{"compound": "rhombohedral KBiSeTe", "space_group": "R3m, rhombohedral", "method": "MN12-SX", "calculated lowest direct bandgap [eV]": 2.095}
{"compound": "monoclinic Ba2SrWSe6", "space_group": "C2/m, monoclinic", "method": "evGW@r2SCAN", "calculated lowest direct bandgap [eV]": 0.737}
{"compound": "monoclinic CdAl2O4", "space_group": "P21/m, monoclinic", "method": "EV93", "calculated lowest direct bandgap [eV]": 3.018}
{"compound": "orthorhombic NaH6PO6", "space_group": "P212121, orthorhombic", "method": "DD-r2SCANH", "calculated lowest direct bandgap [eV]": 10.30}